First-principles data

r2SCAN predicts that a self-supporting film (orientation (110), thickness 1.41 nm) of Al2Cu in I4/mcm, No. 140 (atomic layers: 13, termination: Al on both faces, as-cut spacing to next Al layer: 1.35 Å) (remark: this method missed its lab check on elements' work functions) has a work function of 4.43 eV.